Computed values

1. Ti2S3 (dititanium trisulfide) in P-31c, no. 163, neutral vacant titanium site (site 1 of 3), 40-atom cell, Ti-rich: LDA (remark: doubtful: it includes the strain energy of another functional's geometry) energy of formation 3.90 eV
2. Ni5As2 in C2/c, neutral Ni vacancy (11-fold site), 28-atom cell, Ni-rich: mBEEF (remark: doubtful: it includes the strain energy of another functional's geometry) energy of formation 0.15 eV
3. Sr2Ir3CuGa4 in P-4m2, no. 115, neutral boron interstitial, 30-atom cell, from the pure elements: r2SCAN energy of formation 0.76 eV
4. In3Al2As5 in C2/m, neutral Al vacancy, 30-atom cell, from the pure elements: PET-OMAD-S (machine-learned potential) energy of formation 1.75 eV
5. Y8SiSe3S4 in R-3m, no. 166, neutral yttrium interstitial, 32-atom cell, from the pure elements: PBEsol energy of formation 5.53 eV
6. Zr2Pt3Si4 in P2_1/c, no. 14, neutral silicon-on-platinum antisite defect (7-fold site), 36-atom cell, from the pure elements: HSE06 (remark: doubtful: it includes the strain energy of another functional's geometry) energy of formation 2.46 eV
7. BaAuZn2Ga in I4mm, no. 107, neutral vacant gold site, 25-atom cell, from the pure elements: r2SCAN energy of formation 1.67 eV
8. ScTeS in Cmcm, no. 63, neutral vacant scandium site, 36-atom cell, from the pure elements: PBEsol (remark: doubtful) energy of formation 4.05 eV